* dyscrasite (Ag3Sb) (space group No. 25): GGA-PBE average DOS within approximately ±0.2 eV of the Fermi level 0.276 states/eV per atom
* 4H-ZnS (space group P63mc): GGA-PBE theoretical smallest valence-to-conduction band gap at the same k-point 2.253 eV [experiment: band gap 3.85 eV (4H)]
* zinc-blende SiGe (space group F-43m): optB88-vdW K0 71 GPa
* strontium plumbate (space group No. 156): MACE-MPA-0 (machine-learned potential) wavenumber of the lowest-lying optical phonon at the Brillouin zone centre (negative if imaginary) 79.89 1/cm